## Zr$_{2}$CN (space group R$\bar{3}$m), $\mathrm{Se_{N}}$ defect, substituted fraction x = 1/7
DFT (LDA) results
remark: doubtful: it includes the strain energy of another functional's geometry
substitution energy: 4.3 eV

## CaPbS$_{2}$ (calcium lead sulfide) (space group R$\bar{3}$m), $\mathrm{Sc_{Ca}}$ defect, substituted fraction x = 1/7
DFT-PBEsol results
substitution energy: 1.1 eV

## MnS (manganese sulfide) (space group Fm$\bar{3}$m), $\mathrm{Cr_{Mn}}$ defect, substituted fraction x = 1/16
DFT-PBEsol results
remark: not the ground state
substitution energy: -0.1 eV

## intermetallic ZrMo$_{2}$ (space group I4$_{1}$/amd), $\mathrm{Nb_{Zr}}$ defect, -0.8% (001) epitaxial strain, dopant fraction 1/8
DFT-PBEsol results
substitution energy: 0.6 eV

## FeB-type TiSi (space group Pnma), As substituting for Si, 1 in 16
DFT-r2SCAN results
remark: doubtful: it includes the strain energy of another functional's geometry
substitution energy: 0.2 eV

## zinc-blende AlAs, $\mathrm{Sn_{As}}$ defect, substituted fraction x = 1/16
revPBE results
remark: doubtful: it includes the strain energy of another functional's geometry
substitution energy: 2.4 eV

## tetragonal WSi$_{2}$ (space group I4/mmm), $\mathrm{Nb_{W}}$ defect, -0.5% (001) epitaxial strain, dopant fraction 1/9
MACE-MPA-0 (machine-learned potential) results
substitution energy: -0.4 eV

## Si$_{8}$C$_{5}$Ge$_{3}$ (space group P$\bar{4}$), $\mathrm{Sb_{Ge}}$ defect (site 1 of 2), substituted fraction x = 1/6
DFT-r2SCAN results
remark: doubtful: it includes the strain energy of another functional's geometry
substitution energy: 1.8 eV